DFT results

With rev-vdW-DF2, we obtain for the dissociation of adsorbed CH$_3$CH$_2$I into adsorbed CH$_2$CH$_2$I and H on PF$_3$-precovered Rh(111) (3.0 PF$_3$ per nm²) (in-plane cell area 1.01 nm²) (remark: further bonds break past the saddle) a TS C···H distance (bond cleavage) of 1.55 angstrom, an imaginary frequency of the transition state (magnitude, rigid slab) of 933 1/cm, a transition-state net Bader charge of the adsorbate of 0.29 e and a ΔE$_{ZPE}$‡ for the forward reaction of -0.17 eV.